Computed values

## gas-phase dissociative electron attachment e⁻ + InMe(NH2)2 → InMe(NH2)⁻ + NH2
PBE0-D3(BJ)//ωB97X-D3(BJ) results
remark: not checked against measurements; a structure keeps a stray imaginary mode
reaction threshold energy from thermochemistry at 0 K: 1.62 eV

## gas-phase dissociative ionization e⁻ + Hacnac → CH3C(O)CHC(CH3)NH⁺ (rearranged) + CH3 + 2 e⁻, parent molecule: 4-methylamino-3-penten-2-one
PBE0-D3(BJ)//ωB97X-D3(BJ) results
reaction threshold energy from thermochemistry at 0 K: 10.96 eV

## gas-phase dissociative electron attachment e⁻ + SiF(OMe) → Si(OMe)⁻ + F
PBE0-D3(BJ)//ωB97X-D3(BJ) results
remark: not checked against measurements
reaction threshold energy from thermochemistry at 0 K: 5.73 eV

## the gas-phase dissociative ionization e⁻ + Mo(CO)(NH3) → Mo(NH3)⁺ + CO + 2 e⁻
r²SCAN-D4//ωB97X-D3(BJ) results
remark: not checked against measurements
reaction threshold energy from thermochemistry at 0 K: 7.10 eV

## dissociative electron ionisation of an isolated C3F3 molecule into CF2C⁺, neutral CF and 2 outgoing electrons, parent molecule: trifluoropropargyl radical
CCSD(T)//ωB97X-D3(BJ) results
remark: not checked against measurements
reaction threshold energy from thermochemistry at 0 K: 15.96 eV

## the gas-phase dissociative ionization e⁻ + Rh(hfac)(C2H4) → Rh(C2H4) + hfac⁺ (rearranged) + 2 e⁻, hfac: hexafluoroacetylacetonato
PBE0-D3(BJ)//ωB97X-D3(BJ) results
remark: not checked against measurements
reaction threshold energy from thermochemistry at 0 K: 13.75 eV

## gas-phase dissociative electron attachment e⁻ + c-C6H12 → C6H11 (SMILES [CH]1CCCCC1) + H⁻, parent molecule: cyclohexane
PBE0-D3(BJ)//ωB97X-D3(BJ) results
remark: not checked against measurements
reaction threshold energy from thermochemistry at 0 K: 3.42 eV

## electron-impact dissociative attachment of WSF4 gas forming WF4 and S⁻
r²SCAN-D4//ωB97X-D3(BJ) results
remark: not checked against measurements
reaction threshold energy from thermochemistry at 0 K: 3.20 eV

## the gas-phase dissociative electron attachment e⁻ + NbOBr3 → NbBr3⁻ + O
ωB97M-V//ωB97X-D3(BJ) results
remark: not checked against measurements; unsure, as CCSD(T) disagrees
reaction threshold energy from thermochemistry at 0 K: 4.88 eV

## gas-phase ion-pair formation e⁻ + GeH2(iPr) → GeH2⁻ + iPr⁺ + e⁻
B2GP-PLYP-D3(BJ)//ωB97X-D3(BJ) results
remark: not checked against measurements
reaction threshold energy from thermochemistry at 0 K: 8.22 eV

## the gas-phase dissociative ionization e⁻ + TiPhCl3 → TiCl3⁺ + Ph + 2 e⁻
ωB97M-V//ωB97X-D3(BJ) results
remark: not checked against measurements
reaction threshold energy from thermochemistry at 0 K: 11.67 eV

## gas-phase dissociative ionization e⁻ + Al(nPr)Cl2 → Al(nPr)Cl + Cl⁺ + 2 e⁻
ωB97M-V//ωB97X-D3(BJ) results
remark: not checked against measurements
reaction threshold energy from thermochemistry at 0 K: 18.15 eV

## the gas-phase dissociative ionization e⁻ + SiF3(SMe) → SiF3⁺ + SMe + 2 e⁻
r²SCAN-D4//ωB97X-D3(BJ) results
remark: not checked against measurements
reaction threshold energy from thermochemistry at 0 K: 13.06 eV

## the gas-phase dissociative electron attachment e⁻ + LaHCl2 → LaHCl⁻ + Cl
ωB97M-V//ωB97X-D3(BJ) results
remark: not checked against measurements
reaction threshold energy from thermochemistry at 0 K: 4.38 eV

## gas-phase dissociative ionization e⁻ + WO2(OEt)2 → WO(OEt)2⁺ + O + 2 e⁻
ωB97M-V//ωB97X-D3(BJ) results
remark: not checked against measurements
reaction threshold energy from thermochemistry at 0 K: 13.93 eV

## the gas-phase ion-pair formation e⁻ + In(CH2Ph)Cl2 → In(CH2Ph)Cl⁺ + Cl⁻ + e⁻
r²SCAN-D4//ωB97X-D3(BJ) results
remark: not checked against measurements
reaction threshold energy from thermochemistry at 0 K: 6.98 eV

## gas-phase reaction e + SiHI2 → SiHI + I⁺ + 2e
r²SCAN-D4//ωB97X-D3(BJ) results
remark: not checked against measurements
reaction threshold energy from thermochemistry at 0 K: 12.60 eV

## gas-phase DEA reaction SnCl3(OSiH3) + e⁻ → SnCl2(OSiH3)⁻ + Cl
r²SCAN-D4//ωB97X-D3(BJ) results
remark: not checked against measurements
reaction threshold energy from thermochemistry at 0 K: -0.44 eV

## the gas-phase dissociative ionization e⁻ + SbCl2(NMe2) → SbCl(NMe2) + Cl⁺ + 2 e⁻
r²SCAN-D4//ωB97X-D3(BJ) results
remark: not checked against measurements
reaction threshold energy from thermochemistry at 0 K: 16.54 eV

## gas-phase dissociative electron attachment e⁻ + AsCl2(NEtMe) → AsCl2⁻ + NEtMe
ωB97M-V//ωB97X-D3(BJ) results
remark: not checked against measurements; a ground state's spin is unsure
reaction threshold energy from thermochemistry at 0 K: 0.76 eV

## the gas-phase ion-pair formation e⁻ + TaFCl4 → TaCl4⁺ + F⁻ + e⁻
ωB97M-V//ωB97X-D3(BJ) results
remark: not checked against measurements
reaction threshold energy from thermochemistry at 0 K: 9.19 eV

## Se⁻ + SH channel in DEA to Se(SH) in the gas phase
r²SCAN-D4//ωB97X-D3(BJ) results
remark: not checked against measurements
reaction threshold energy from thermochemistry at 0 K: 0.80 eV

## the gas-phase ion-pair formation e⁻ + CH4 → CH3⁺ + H⁻ + e⁻
PBE0-D3(BJ)//ωB97X-D3(BJ) results
remark: not checked against measurements
reaction threshold energy from thermochemistry at 0 K: 13.73 eV

## process e⁻ + C2HF3 → CF2⁻ + CHF (DEA, gas phase), parent molecule: trifluoroethylene
ωB97M-V//ωB97X-D3(BJ) results
remark: not checked against measurements
reaction threshold energy from thermochemistry at 0 K: 4.37 eV